Computed values

At the rev-vdW-DF2 level, N₂ adsorbed on a Ru(0001) slab already carrying 3.1 Me-amd per nm² (1.59 nm² cell, Me-amd: N,N'-dimethylacetamidinate) (remark: this method missed its lab check on clean surfaces; the clean surface's cell may differ in width) shows a change in E_ads with respect to the pristine surface (positive = less strongly bound) of -0.05 eV.